Calculated properties

triclinic Mn6O7F5 (space group P1); r2SCAN+U; volume: 10.9 Å^3/atom
orthorhombic Rb3IO4 (space group Imm2); r²SCAN; volume: 21.8 Å^3/atom